Calculated properties

Formula  Symmetry  Functional  Net moment [μB/atom]
Ag2HgSnSe4  Pmn21  DFT (PBEsol)  0.0